Calculated properties

- H interstitial near the HfO$_2$/GaAs(110) interface, 6.2 Å into the GaAs from interface 2, the lower (110) face of GaAs against HfO2, bonded to 1 As + 1 Ga at charge +1, bonded to 1 Ga at charge -1: HISS (remark: one site in one model; a metastable level in HSE06; the same calculation in HSE06 missed its lab check) ε(0/-1) − E$_{VBM}$, GaAs 0.57 eV
- interstitial O near the Al$_2$O$_3$/Ga-terminated GaAs(001) interface, 8.1 Å into the GaAs from interface 2, the lower cation-terminated (001) face of GaAs against Al2O3, bonded to 1 As + 1 Ga at charge 0, bonded to 4 Ga at charge -2: HISS (remark: one site in one model; a metastable level in HSE06; the same calculation in HSE06 missed its lab check) ε(-1/-2) − E$_{VBM}$, GaAs 0.32 eV